DFT results

We ran RPBE on a single Nb adatom on Ti(0001) (remark: the same calculation in r2SCAN+rVV10 missed its lab check on barriers; functionals disagree on its spin) and found that its hopping diffusion barrier in the easiest direction is 0.025 eV.
We ran DFT (PBEsol) on a lone Zn adatom on the H-terminated 4H-SiC(0001) surface, one H per top-layer Si (remark: the same calculation in r2SCAN+rVV10 missed its lab check on barriers; a barrier under about 0.01 eV isn't resolved) and found that its hopping diffusion barrier in the easiest direction is 0.004 eV.
When a single Ti adatom on bare RuAl(110) is calculated with RPBE (remark: the same calculation in r2SCAN+rVV10 missed its lab check on barriers), the hopping diffusion barrier in the easiest direction is 1.135 eV and the hopping diffusion barrier in the second easiest direction is 1.161 eV.
When a single Pb adatom on one-layer WSe₂ is calculated with r²SCAN+rVV10 (remark: this method missed its lab check on barriers), the hopping diffusion barrier in the easiest direction is 0.244 eV.
We ran RPBE on a single Os adatom on Pd(100) (remark: the same calculation in r2SCAN+rVV10 missed its lab check on barriers; the adatom is metastable, as it's lower once it enters or rearranges the surface; the slab's magnetism may be an artefact) and found that its hopping diffusion barrier in the easiest direction is 1.309 eV.
When a single Pt atom adsorbed on the Ru(0001) surface at a biaxial tensile strain of 1.5% is calculated with RPBE (remark: not checked against measurements), the hopping diffusion barrier in the easiest direction is 0.297 eV.
When a single Co adatom on the Mo(110) surface alloy with 25 at.% Ge in the outermost layer is calculated with DFT (PBEsol) (remark: not checked against measurements; the added element's arrangement is assumed), the hopping diffusion barrier in the easiest direction is 0.648 eV and the barrier for exchange with a surface atom is 0.346 eV.
We ran r²SCAN+rVV10 on a single Al adatom on Au(111) under 1.5% of biaxial compression (remark: not checked against measurements) and found that its hopping diffusion barrier in the easiest direction is 0.109 eV and its barrier for exchange with a surface atom is 0.252 eV.
We ran DFT (PBEsol) on an individual Na atom on the (0001) surface of Hf (remark: the same calculation in r2SCAN+rVV10 missed its lab check on barriers) and found that its hopping diffusion barrier in the easiest direction is 0.012 eV.
We ran DFT (PBEsol) on an individual Fe atom on the (0001) surface of Mg (remark: the same calculation in r2SCAN+rVV10 missed its lab check on barriers) and found that its hopping diffusion barrier in the easiest direction is 0.061 eV.
When a single Ge adatom on monolayer MoTe2 is calculated with r²SCAN+rVV10 (remark: this method missed its lab check on barriers; functionals disagree on its spin), the hopping diffusion barrier in the easiest direction is 0.135 eV.
When a single Zn adatom on uncoated TiC(100) is calculated with rev-vdW-DF2 (remark: the same calculation in r2SCAN+rVV10 missed its lab check on barriers), the hopping diffusion barrier in the easiest direction is 0.089 eV.
We ran r²SCAN+rVV10 on a single C adatom on uncoated InAs(110) (remark: this method missed its lab check on barriers; a lower site may have been missed; the adatom is metastable, as it's lower once it enters or rearranges the surface; it may sink or react before it hops; assumes that the spin changes freely along the path) and found that its hopping diffusion barrier in the easiest direction is 0.962 eV and its hopping diffusion barrier in the second easiest direction is 1.612 eV.
We ran RPBE on an individual Sb atom on the (110) surface of Al (remark: the same calculation in r2SCAN+rVV10 missed its lab check on barriers) and found that its hopping diffusion barrier in the easiest direction is 0.630 eV, its hopping diffusion barrier in the second easiest direction is 0.636 eV and its barrier for exchange with a surface atom is 0.671 eV.
When a single Hf adatom on uncoated TaC(100) is calculated with r²SCAN+rVV10 (remark: this method missed its lab check on barriers), the hopping diffusion barrier in the easiest direction is 0.176 eV.
We ran RPBE on a single Co adatom on Cu(110) under 3% of biaxial tension (remark: not checked against measurements; the adatom is metastable, as it's lower once it enters or rearranges the surface) and found that its hopping diffusion barrier in the easiest direction is 0.280 eV, its hopping diffusion barrier in the second easiest direction is 1.235 eV and its barrier for exchange with a surface atom is 0.307 eV.